When O at an interstitial site near the interface between the MoS2 monolayer and its amorphous HfO2 overlayer (0.2 Å into the monolayer MoS2 from interface 2, bonded to 1 Hf + 1 S at charge 0, bonded to 1 H + 2 Hf at charge -2) is calculated with r²SCAN+rVV10 (remark: one site in one model; shallow levels aren't counted; the defect moves or rebonds away from this site; its depth differs with its charge), the ground-state charge for an electron chemical potential at the VBM of monolayer MoS2 is 0.00 e and the thermodynamically stable charge state q at E_F = E_c of monolayer MoS2 is -2 e.